According to ωB97X-D3(BJ), the gas-phase oxidative addition Rh(acac) + GeH4 → RhH(GeH3)(acac) (acac: acetylacetonate) (remark: a species has a lower, rearranged form; the bond is only partly broken in the product) has a q_Hirshfeld(Rh) in the product of 0.28 e.